DFT results

Q: What does hybrid DFT (HSE06) give for the point defect N(O) in Cu6YO8 in Fm-3m (1 out of 32)?
A: The mean density of states in a window of roughly ±0.4 eV centred on E_F is 0.326 states/eV per atom.

Task: estimate the DFT (r2SCAN) result for the point defect Al(Si) in Zr5Si3 in P-31m (1 out of 18).
Answer: mean density of states in a window of roughly ±0.4 eV centred on E_F 0.483 states/eV per atom

Task: estimate the DFT (PBEsol) result for Pd substituting for Al (site 3 of 3) in MoAl5 in P6322 (1 in 40).
Answer: mean density of states in a window of roughly ±0.4 eV centred on E_F 0.264 states/eV per atom

Task: estimate the r2SCAN+SOC result for the point defect Pt(Pd) (site 1 of 2) in Pd2WNbSi2 in P2_1/m (1 out of 8).
Answer: mean density of states in a window of roughly ±0.4 eV centred on E_F 0.456 states/eV per atom

Task: estimate the DFT (r2SCAN) result for SnIn2Mg9 in P4/mmm.
Answer: mean density of states in a window of roughly ±0.4 eV centred on E_F 0.377 states/eV per atom

Task: estimate the hybrid DFT (HSE06) result for the point defect Au(Zn) (site 4 of 5) in Zn7PtSr2 in C222 (1 out of 21).
Answer: mean density of states in a window of roughly ±0.4 eV centred on E_F 0.391 states/eV per atom

Q: What does mBEEF give for the point defect Sc(Hf) (16-fold site) in Cr3Hf in C2/m (1 out of 9)?
A: The mean density of states in a window of roughly ±0.4 eV centred on E_F is 0.820 states/eV per atom.

Task: estimate the HSE12s result for In5AuSc in P4/mmm.
Answer: mean density of states in a window of roughly ±0.4 eV centred on E_F 0.380 states/eV per atom

Q: What does DFT (r2SCAN) give for Pb substituting for Ir in B2 IrAl in Pm-3m (1 in 16)?
A: The mean density of states in a window of roughly ±0.4 eV centred on E_F is 0.325 states/eV per atom.

Q: What does hybrid DFT (HSE06) give for the point defect As(Ge) in AlFrGe in P4/nmm (1 out of 8)?
A: The mean density of states in a window of roughly ±0.4 eV centred on E_F is 0.101 states/eV per atom.

Task: estimate the DFT (r2SCAN) result for CuNiCo in P4mm.
Answer: mean density of states in a window of roughly ±0.4 eV centred on E_F 0.858 states/eV per atom, spin polarization near E_F -64.36 % and maximum local spin moment 1.984 μ_B

Q: What does DFT (PBEsol) give for Mn2Ba2As2N in C2/m?
A: The mean density of states in a window of roughly ±0.4 eV centred on E_F is 0.722 states/eV per atom.

Task: estimate the MS1 result for Cu substituting for Mg in Mg2PdZn5 in I4/mmm (1 in 8) (remark: doubtful: the k-mesh, or the interpolation on it, may be too coarse).
Answer: mean density of states in a window of roughly ±0.4 eV centred on E_F 0.266 states/eV per atom

Q: What does optB88-vdW give for Hf substituting for Zr (site 2 of 2) in ZrMoN2 in R-3 (1 in 12)?
A: The mean density of states in a window of roughly ±0.4 eV centred on E_F is 0.326 states/eV per atom.

Q: What does DFT (r2SCAN) give for Co substituting for Mn in MnPtPd2 in P4/mmm (1 in 8)?
A: The mean density of states in a window of roughly ±0.4 eV centred on E_F is 0.755 states/eV per atom, the spin polarization near E_F is -13.81 %, the M_tot per cell is 37.11 μ_B and the maximum local spin moment is 4.213 μ_B.

Q: What does DFT (r2SCAN) give for the point defect F(i)^0 in WRuO5 in Pmma (supercell size: 28 atoms)?
A: The mean density of states in a window of roughly ±0.4 eV centred on E_F is 0.186 states/eV per atom.

Q: What does r2SCAN-L give for the point defect Mo(Bi) (site 2 of 3) in Bi2Sc3Se in C2/m (1 out of 12)?
A: The mean density of states in a window of roughly ±0.4 eV centred on E_F is 0.357 states/eV per atom.

Q: What does r2SCAN+SOC give for the point defect In(Rh)^0 in InZnRhSr in R3m (supercell size: 32 atoms) (remark: doubtful: the average over energy may be far from the value at the Fermi level itself, and can even change the other way)?
A: The mean density of states in a window of roughly ±0.4 eV centred on E_F is 0.532 states/eV per atom.

Q: What does DFT-LDA give for W2NbS5Te in Cm?
A: The mean density of states in a window of roughly ±0.4 eV centred on E_F is 0.406 states/eV per atom.

Q: What does rMS-RPBEl give for Mg12InSn3 in P4/mmm?
A: The mean density of states in a window of roughly ±0.4 eV centred on E_F is 0.351 states/eV per atom.

Task: estimate the DFT (r2SCAN) result for the point defect V(Ag)^0 (site 2 of 2) in Al3Ag4 in R3 (supercell size: 28 atoms).
Answer: mean density of states in a window of roughly ±0.4 eV centred on E_F 0.287 states/eV per atom

Q: What does DFT-LDA give for Al8NiY2 in P4/mmm?
A: The mean density of states in a window of roughly ±0.4 eV centred on E_F is 0.321 states/eV per atom.

Q: What does DFT (PBEsol) give for the point defect Pt(Ru) in RhRu3 in P6_3/mmc (1 out of 18)?
A: The mean density of states in a window of roughly ±0.4 eV centred on E_F is 0.941 states/eV per atom.

Task: estimate the DFT (PBEsol) result for the point defect P(Sb) in Zr5Sb3As in P6_3/mcm (1 out of 12).
Answer: mean density of states in a window of roughly ±0.4 eV centred on E_F 0.543 states/eV per atom